Computed values

* KF(100) (Fm$\bar{3}$m) covered by LuPd(100) (Pm$\bar{3}$m): r2SCAN+rVV10 with HSE06 band edges (remark: this method failed a lab check: a barrier's change between two metals on one substrate) n-SBH 0.642 eV, p-SBH 7.76 eV
* 6H SiC(10$\bar{1}$0) covered by Pt(100) (Fm$\bar{3}$m): r2SCAN+rVV10 with HSE06 band edges (remark: this method failed a lab check: a barrier's change between two metals on one substrate) n-SBH 1.88 eV, p-SBH 1.03 eV
* interface between CuZn(110) and Al$_{2}$O$_{3}$(01$\bar{1}$2) (corundum structure): r2SCAN+rVV10 with HSE06 band edges n-SBH 4.02 eV
* GaN(11$\bar{2}$0) (P6$_{3}$mc) covered by MoB$_{2}$(01$\bar{1}$2) (R$\bar{3}$m): r2SCAN+rVV10 with HSE06 band edges (remark: this method failed a lab check: a barrier's change between two metals on one substrate) n-SBH 0.622 eV, p-SBH 2.58 eV
* KBr(100) (Fm$\bar{3}$m) covered by In(001) (I4/mmm): r2SCAN+rVV10 with HSE06 band edges (remark: this method failed a lab check: a barrier's change between two metals on one substrate) n-SBH 2.56 eV, p-SBH 2.95 eV
* P63/mmc Ru(10-10) on P63mc BeO(10-10): r2SCAN+rVV10 with HSE06 band edges (remark: this method failed a lab check: a barrier's change between two metals on one substrate) n-SBH 5.02 eV, p-SBH 4.57 eV
* CaZrO$_{3}$(100) (Pnma) covered by TaN(10$\bar{1}$1) (P$\bar{6}$2m): r2SCAN+rVV10 with HSE06 band edges (remark: this method failed a lab check: a barrier's change between two metals on one substrate) n-SBH 1.30 eV, p-SBH 4.33 eV
* interface between Al$_{3}$Sc(111) and Al-ended LiAlO$_{2}$(101) (γ-LiAlO2 type): r2SCAN+rVV10 with HSE06 band edges n-SBH 2.46 eV
* YAs/GaAs(110): r2SCAN with HSE06 band edges (remark: this method failed a lab check: a barrier's change between two contacts on one III–V crystal; this method failed a lab check: a barrier's change between two nitrides or other such compounds on Si or Ge) n-SBH 0.825 eV, p-SBH 0.401 eV
* GaN(10$\bar{1}$0) (P6$_{3}$mc) covered by Pb(111) (Fm$\bar{3}$m): r2SCAN+rVV10 with HSE06 band edges (remark: this method failed a lab check: a barrier's change between two metals on one substrate) n-SBH 1.04 eV, p-SBH 2.16 eV [experimental value: Pb on GaN: Schottky barrier for electrons 0.73 eV ((0001) face, laterally homogeneous, extrapolated to n=1, I/V)]
* ZnAl$_{2}$O$_{4}$(110) (Fd$\bar{3}$m) covered by Al(100) (Fm$\bar{3}$m), fit 4: r2SCAN+rVV10 with HSE06 band edges (remark: this method failed a lab check: a barrier's change between two metals on one substrate) n-SBH 1.89 eV, p-SBH 4.15 eV
* 1L WSSe (S side down) supported on TiC(100): r2SCAN+rVV10 with HSE06 band edges (remark: this method failed a lab check: a barrier's change between two contacts, against spectra) n-SBH 0.593 eV, p-SBH 1.34 eV
* CdF$_{2}$(110) (Fm$\bar{3}$m) covered by MgAg(110) (Pm$\bar{3}$m), fit 2: r2SCAN+rVV10 with HSE06 band edges (remark: this method failed a lab check: a barrier's change between two metals on one substrate) n-SBH -0.114 eV, p-SBH 5.34 eV
* interface between Pt$_{3}$Sn(111) and LiYF$_{4}$(101) (scheelite type): r2SCAN+rVV10 with HSE06 band edges n-SBH 4.56 eV
* I4/mcm Ta2Si(101) on P21/c HfO2(111): r2SCAN+rVV10 with HSE06 band edges (remark: this method failed a lab check: a barrier's change between two metals on one substrate) n-SBH 1.41 eV, p-SBH 4.26 eV
* Fm-3m NbN(100) on Fm-3m LiCl(100): r2SCAN+rVV10 with HSE06 band edges (remark: this method failed a lab check: a barrier's change between two metals on one substrate) n-SBH 3.02 eV, p-SBH 4.87 eV